We ran HSE06 on SrCoTeO5 in C2/c and found that its heat of formation is -1.77 eV per atom.